First-principles data

DFT-PBEsol predicts that SnWO5 (I4mm) (at 8 GPa) has a ΔV/V of -6.896 %. rev-vdW-DF2 gives ZnSnO2 (P4mm) (P = 6 GPa) a ΔV/V of -16.13 %. DFT-PBE gives Sr2ZrNbO6 (P4/mmm) (P = 1.5 GPa) a ΔV/V of -0.911 %. DFT-PBE gives Fe6TeSe5 (R3) (P = 2 GPa) a ΔV/V of -3.251 %. DFT-r2SCAN gives Zr4WSi5 (R-3m) (P = 4 GPa) a ΔV/V of -2.883 %. DFT-PBE predicts that Pb2HfZrO6 (R3m) (P = 6 GPa) has a ΔV/V of -4.245 %. DFT-PBE gives Zr2TiO6 (P-3m1) (P = 6 GPa) a ΔV/V of -2.399 %. DFT-PBE gives CaHfO2S (P4/mmm) (at 3 GPa) a ΔV/V of -2.477 %. DFT-PBEsol predicts that VCoB2 (I-4m2) (at 2.5 GPa) has a ΔV/V of -0.814 %. DFT-PBEsol gives CsPbI2Br (P4/mmm) (P = 4 GPa) a ΔV/V of -13.92 %. DFT-PBE gives HfZr (P-6m2) (at 3 GPa) a ΔV/V of -2.793 %. DFT-r2SCAN gives hexagonal Laves phase ZrOs2 (P = 4.5 GPa) a ΔV/V of -1.525 %. DFT (LDA) predicts that alpha-gallium orthophosphate (P3_121) (P = 8 GPa) has a ΔV/V of -13.75 %. DFT-PBE predicts that La2ScTiO6 (P4/mmm) (P = 4.5 GPa) has a ΔV/V of -2.549 %. rev-vdW-DF2 predicts that In2PI (P-6m2) (P = 4 GPa) has a ΔV/V of -22.07 %. PBE+D3(BJ) predicts that Tl2Ga2SSe3 (P3m1) (at 0.5 GPa) has a ΔV/V of -1.663 %. PBE+D3(BJ) gives HfZrS4 (P-3m1) (P = 4 GPa) a ΔV/V of -7.887 %. DFT (LDA) gives Pb5Ge2Si5 (P3m1) (P = 8 GPa) a ΔV/V of -11.25 %. DFT-PBE predicts that InAlN2 (P3m1) (P = 4.5 GPa) has a ΔV/V of -2.753 %. DFT-PBEsol predicts that PbTi2SiO8 (P3m1) (P = 2 GPa) has a ΔV/V of -2.046 %. DFT-PBE predicts that LaTiO2S (P4/mmm) (at 8 GPa) has a ΔV/V of -5.370 %. DFT-PBEsol predicts that Mg3ZnO4 (P4/mmm) (at 5 GPa) has a ΔV/V of -2.779 %. DFT-PBEsol predicts that BiSbTe3 (R3m) (at 4 GPa) has a ΔV/V of -5.955 %. DFT-PBE predicts that Cu2SSe (P-6m2) (P = 9 GPa) has a ΔV/V of -9.547 %. DFT-PBEsol gives rhombohedral Sb (R-3m) (at 0.5 GPa) a ΔV/V of -1.076 %. DFT-PBEsol gives scheelite strontium tungstate (P = 2.5 GPa) a ΔV/V of -3.201 %. PBE+D3(BJ) gives W2Sn2S3Se5 (P3m1) (P = 4 GPa) a ΔV/V of -6.743 %. DFT-PBEsol gives TaRuCoAl (P4mm) (at 2 GPa) a ΔV/V of -0.875 %. PBE+D3(BJ) gives ScAuH2F2 (R3m) (at 1.5 GPa) a ΔV/V of -4.287 %. rev-vdW-DF2 gives Sn3Ge2C9 (R3m) (P = 0.5 GPa) a ΔV/V of -0.462 %. DFT-PBE predicts that InGaAl2N4 (P-42m) (P = 5 GPa) has a ΔV/V of -2.755 %. DFT (LDA) predicts that SrFe2ZrO6 (P4/mmm) (P = 6 GPa) has a ΔV/V of -2.461 %.